Calculated properties

r²SCAN+rVV10 with HSE06 band edges run on Fd-3m C(110) on Fd-3m Ge(110), fit 4 finished: valence offset (film less substrate) = -0.572 eV, conduction offset (film less substrate) = 4.06 eV
r²SCAN+rVV10 with HSE06 band edges run on F-43m InSb(100) on P4mm BaTiO3(100), fit 2 finished: valence offset (film less substrate) = 3.46 eV, conduction offset (film less substrate) = 0.269 eV
r²SCAN+rVV10 with HSE06 band edges run on P63mc aluminum nitride (11-20) on a Fdd2 palladium tetrafluoride (100) substrate finished: valence offset (film less substrate) = 0.349 eV, conduction offset (film less substrate) = 3.04 eV
r²SCAN+rVV10 with HSE06 band edges run on Fm-3m BaO(100) on Fm-3m ZrO2(110) finished: valence offset (film less substrate) = 0.445 eV, conduction offset (film less substrate) = -1.32 eV
r²SCAN+rVV10 with HSE06 band edges run on F-43m GaAs(110) on R-3m CuAlO2(01-12) finished: valence offset (film less substrate) = 1.07 eV, conduction offset (film less substrate) = -1.12 eV
r²SCAN+rVV10 with HSE06 band edges run on Pnma germanium selenide (001) on a R-3m antimony telluride (0001) substrate finished: valence offset (film less substrate) = 0.00725 eV, conduction offset (film less substrate) = 1.13 eV
r²SCAN+rVV10 with HSE06 band edges run on P63mc beryllium oxide (11-20) on a P42/mnm titanium dioxide (100) substrate finished: valence offset (film less substrate) = -0.500 eV, conduction offset (film less substrate) = 5.72 eV
r²SCAN+rVV10 with HSE06 band edges run on R-3m RbErS2(10-11) on a Fd-3m silicon(100) substrate, lattice match 2 (remark: 4f levels left out) finished: valence offset (film less substrate) = -1.77 eV, conduction offset (film less substrate) = 0.278 eV